compound & symmetry & case & functional & work function [eV] \\
\hline
AsPt$_{3}$Tl (201) & No. 129 & - & r2SCAN+rVV10 & 4.67 \\
IrMn$_{2}$ (131) & No. 65 & - & r2SCAN & 4.75 \\
AlNb$_{3}$ (30$\bar{3}$1) & No. 194 & - & r2SCAN & 4.50 \\
Al$_{3}$Fe$_{3}$Sn$_{2}$ (01$\bar{1}$) & No. 2 & - & r2SCAN & 4.31 \\
Au$_{2}$Y (110) & No. 139 & - & r2SCAN & 3.76 \\
B$_{3}$Ni$_{4}$ (53$\bar{1}$) & No. 15 & no spin & RPBE & 4.85 \\
AcCaIn (11$\bar{2}$3) & No. 194 & - & PBEsol & 2.98 \\
Pt$_{2}$SiY (100) & No. 62 & - & r2SCAN & 2.84 \\
fluorite-type PtAl2 & Fm-3m & (111) surface & r2SCAN & 4.19 \\
AsPd$_{8}$Sn$_{2}$ (112) & No. 123 & - & r2SCAN & 4.74 \\
La3Sn & Pm-3m & (110) surface & r2SCAN & 2.81 \\
U3Fe4Ge4 & Immm & (114) surface & r2SCAN & 3.66 \\